First-principles data

crystal, symmetry, functional, result
rhombohedral In(H2PO2)3, "R-3, No. 148", r2SCAN, "highest vibration at Γ, without the longitudinal shift 2504 cm⁻¹; strongest Raman line between 700 and 1400 cm⁻¹ 1077 cm⁻¹; scattering efficiency of the strongest Raman line between 700 and 1400 cm⁻¹ 61.0 10⁻⁹ per cm and steradian; scattering efficiency of all the Raman lines between 700 and 1400 cm⁻¹, longitudinal ones aside 167.7 10⁻⁹ per cm and steradian; share of the strongest Raman line between 700 and 1400 cm⁻¹ in the spectrum's area 9 %"
Ba2Ge2Se5, Pnma, "r²SCAN+rVV10, harmonic", "top of the phonon spectrum by r2SCAN 308 cm⁻¹; most imaginary phonon (negative, or 0 if there is none) by r2SCAN 0 cm⁻¹; lowest optical phonon at Γ (negative if imaginary) by r2SCAN 34 cm⁻¹; mean frequency of Ge's vibrations by r2SCAN 169 cm⁻¹; root-mean-square displacement of Ge along one axis at 0 K by r2SCAN 0.0465 Å; mean force constant of Ge by r2SCAN 159 N/m"